triclinic C20H16Br2 in P-1, under 3 GPa pressure | vdW-DF3-opt1 | electron band mass 1.41 m_0
LiNbO3-type ZnGeO3 in R3c, under 3 GPa pressure | r2SCAN | calculated smallest valence-to-conduction band gap at the same k-point 2.524 eV
trigonal Ag2LiPt9 in P-3m1, (0001) biaxial strain, ε = -1.6% | r2SCAN | length of lattice vector a 5.472 Å | c-axis lattice parameter 6.934 Å | ρ_calc 18.27 g/cm3 | average nearest-neighbour interatomic distance 2.722 Å | minimum distance from Pt to its nearest neighbors 2.707 Å | maximum first-shell bond length around platinum 2.869 Å
MgHg2ZnTe4 in Pmm2 | PBEsol (remark: without LO-TO splitting) | ω_max(Γ) 249 cm-1
trigonal CSi5 in P3m1 | GFN1-xTB (tight binding) | mean atomic volume 18.2 Å³/atom
Na2SnBrI3 in I4mm, at 1.5 GPa | HSE06 | mean atomic volume 39.6 Å³/atom
ZrTiSnS6 in R-3, R-3 order with 0% unlike pairs | HSE06+D3 | mean atomic volume 22.2 Å³/atom
CO2 in R-3c | HSE06+D3(BJ) (remark: doubtful: it includes the strain energy of another functional's geometry) | formation energy -1.34 eV atom⁻¹
monoclinic RuTeSe in P2/m | r2SCAN | formation energy -0.38 eV atom⁻¹
monoclinic VZrS3Se in Pm, -0.75% uniaxial strain parallel to [010] | HSE06 | maximum local spin moment 1.163 μ_B
rhombohedral OsLiP2O6 in R3m | PBEsol | maximum local spin moment 1.860 μ_B
monoclinic SnLa4AsTe2 in P2/m, lattice parameters set to La4GeAsTe2 values | PBEsol | calculated VBM–CBM gap 0.00 eV
trigonal Pt3SnZrSe10 in P3m1 | LDA (remark: doubtful: it includes the strain energy of another functional's geometry) | formation energy -0.55 eV atom⁻¹
orthorhombic ordered Mg0.2Zn0.8S0.8Te0.2 in Imm2 | r2SCAN | mean atomic volume 21.9 Å³/atom
Nb3Fe8Zn in P3m1 | HSE06 (remark: not the ground state) | calculated VBM–CBM gap 0.00 eV
Y2RuPt3Si4 in P-4m2 | SevenNet-l3i5 (machine-learned potential) | G_VRH 40.39 GPa | E_Hill 111.7 GPa | elastic stiffness constant C11 209.1 GPa | elastic stiffness constant C12 116.3 GPa | elastic stiffness constant C13 139.8 GPa | elastic stiffness constant C33 224.2 GPa